Simulation summary

GaN, complex formed by manganese incorporated on the gallium sublattice and a nitrogen-site vacancy (Mn_Ga–V_N), charge +2, spin 3/2, about Cs symmetry, nucleus: Ga with 4 N at 1.93 to 1.95 Å, 3.24 Å from the atom with the most spin, mean of 2 alike by HSE06 (remark: may be spin-contaminated) -> nuclear quadrupole coupling constant (NQCC) of gallium-69 -6.60 MHz, electric field gradient asymmetry parameter 0.50, N↑ − N↓ in the atom's Voronoi cell 0.013 electrons, PAW-sphere s spin population of the atom 0.004 electrons, net p-electron spin within the atom's projector augmented-wave sphere 0.007 electrons, integrated d spin density inside the atomic PAW sphere 0.003 electrons
amorphous Ga-Zn-O with Ga:Zn = 2:1, O atom (neighbours Ga at 1.87 Å (which has 4 O), Ga at 1.89 Å (4 O), Ga at 1.95 Å (5 O)), quenched sample no. 4, free of defects, convolved with a 1 eV broadening function, energies calibrated on the observed peak of ZnO by r2SCAN with half a core hole (remark: such values missed their lab check; a learned potential made the glass) -> photon energy at which the O K-edge absorption cross section first reaches 0.25 Mb 532.92 eV, intensity-weighted mean energy of the O K-edge absorption (528–548 eV) 539.08 eV, E_peak (O K-edge XAS, peak 1 of 2) 535.3 eV, O K-edge absorption peak energy (2nd of 2 peaks) 538.1 eV